Simulation summary

At the r²SCAN+rVV10 level, AuGaBi3 (space group Ima2) shows a resistivity times mean free path along worst axis of 45.2 ×10⁻¹⁶ Ω m².